crystal  symmetry  functional  result
ScIr2Si2  I4/mmm  DFT-r2SCAN  shortest Si–Si bond length 2.32 angstrom; d_NN(Ir–Si) 2.37 angstrom; d_NN(Sc–Si) 3.06 angstrom
ZrIn2Ga  I4/mmm  DFT-r2SCAN  atomic volume 20.6 Å^3/atom
La2ZnSnS5  Cmc2_1  DFT-r2SCAN  first-order pressure coefficient of the electronic gap -95.9 meV/GPa; computed band gap volume deformation potential 6.03 eV; computed direct-gap volume deformation potential a_V 5.25 eV; bulk modulus 62.9 GPa
MoCr2B4  Immm  DFT-r2SCAN  electronic DOS at the Fermi energy 0.33 per eV per atom